DFT results

one Pd atom on a free-standing 1H-MoSe2 sheet with an O impurity on one Se site of the upper surface, at the transition state for passing through by r2SCAN+rVV10 → nearest-neighbour Pd–O distance 2.33 Å
gaseous Pd(OH)(dmap)⁺, doublet, cation of: (1-dimethylamino-2-propoxo)(hydroxo)palladium by ωB97X-D3(BJ) (remark: the ion is at best metastable) → smallest palladium–oxygen internuclear separation (central atom to ligand) 1.850 Å, longest Pd–O distance from the central atom to a ligand 1.880 Å, d(Pd–N) 2.013 Å, smallest angle subtended at palladium by its nitrogen and oxygen neighbours 87 degrees, largest N–Pd–O bond angle 91 degrees, O–Pd–O angle 176 degrees